* Ni4K2O7 [P-31m]: PBE+U volume 12.0 Å³ per atom